Calculations on CaAgBi [No. 62] with HSE06 with spin-orbit coupling yield a HSE06+SOC band gap of 0.10 eV, a signed inversion gap at the HSE06 level (positive if normal, negative if inverted) of -0.54 eV and a HSE06 topological band gap of 0.10 eV. Calculations on Co2BeAl [No. 225] with r2SCAN meta-GGA yield a bulk resistivity at room temperature of 3 uOhm cm.